Calculated properties

CuMg31V15WO72 in P3 by DFT (r2SCAN) => density ρ 4.05 g/cm^3, decomposition energy (negative if stable) 68 meV/atom, cohesion energy 5.58 eV per atom
Sr4PtBO3N in P4/nmm by r2SCAN+rVV10 => density ρ 6.32 g/cm^3, decomposition energy (negative if stable) 34 meV/atom, cohesion energy 5.60 eV per atom, electronic DOS g(E_F) 0.04 per eV per atom